First-principles data

With r2SCAN meta-GGA, we obtain for the C54 TiSi2(001) / 6.8 S atoms per nm² / C54 TiSi2(001) junction (listed from the bottom up, close-packed rows parallel, with a the shortest axis and c the longest) (remark: an idealized interface; a lower structure may exist) a mean Bader charge of the interlayer's S atoms of -1.28 e, a shortest S-Si distance of 2.17 Å and a shortest S-Ti distance of 2.43 Å.